Calculations on SrCa2P2 in P-3m1 with SevenNet-l3i5 (machine-learned potential) (remark: without LO-TO splitting) yield a highest zone-center phonon of 253 cm⁻¹.
Calculations on La$_{3}$ZnO in No. 221 (at the lattice parameters of MgLa$_{3}$O) with HSE12s (remark: without LO-TO splitting) yield a highest zone-center phonon of 323 cm⁻¹.